DFT results

| Formula | Space group | Method | Result |
|---|---|---|---|
| SrCa3Rh | Pm | r2SCAN meta-GGA | shortest Ca–Rh distance 2.86 Å; shortest Sr–Rh distance 3.14 Å |
| RbAgBaI4 | P2_1/m | r2SCAN+rVV10 | shortest Ag–I distance 2.77 Å; shortest Ba–I distance 3.43 Å; shortest Rb–I distance 3.58 Å |
| Y2Co2NiB6 | Cmmm | r2SCAN meta-GGA | minimum B–B interatomic distance 1.73 Å; shortest Co–B distance 2.14 Å; shortest Ni–B distance 2.19 Å; shortest Y–B distance 2.72 Å |
| Ag5Zn2 | C2/c | r2SCAN meta-GGA | shortest Ag–Zn distance 2.76 Å |
| Zr5Cd3 | P4/mmm | r2SCAN meta-GGA | shortest Zr–Cd distance 3.12 Å; minimum Cd–Cd interatomic distance 3.13 Å; minimum Zr–Zr interatomic distance 3.13 Å |
| MgRuIn2 | Cmcm | r2SCAN meta-GGA | shortest Ru–In distance 2.71 Å; shortest Mg–Ru distance 2.77 Å |
| Li8OsO6 | P-1 | r2SCAN meta-GGA | shortest Li–O distance 1.85 Å; shortest Os–O distance 2.00 Å |
| CdHfSiO5 | C2/c | r2SCAN meta-GGA | shortest Si–O distance 1.63 Å; shortest Hf–O distance 2.03 Å; shortest Cd–O distance 2.13 Å |